Calculated properties

Calculations on trigonal V-Mo compound V$_5$Mo (P-3m1) with PET-OMAD-S (machine-learned potential) yield a frequency of the lowest Γ-point optical mode (negative values denote imaginary frequencies) of 153.3 cm^-1.

Calculations on trigonal rubidium tin arsenide (RbSnAs) (P3m1) with PBEsol on HSE06 bands+SOC yield an electron mobility averaged over all directions at 300 K of 1411 cm²/Vs, an electron mobility perpendicular to the c axis at 300 K of 1541 cm²/Vs, a 300 K electron mobility along the crystallographic c-axis of 1153 cm²/Vs, a Tr(μ$_h$)/3 at T = 300 K of 141.8 cm²/Vs, a 300 K ab-plane hole mobility μ$_h$ of 71.67 cm²/Vs and a μ$_h$ along c at 300 K of 282.1 cm²/Vs.

Calculations on rhombohedral vanadium indium nitride (V$_2$In$_2$N) (R-3m) with MACE-MPA-0 (machine-learned potential) yield a frequency of the lowest Γ-point optical mode (negative values denote imaginary frequencies) of 41.87 cm^-1.

Calculations on SnHgCs2Te4 (I-42m, no. 121) with GGA-PBEsol yield a ΔE$_f$ of -0.57 eV/atom.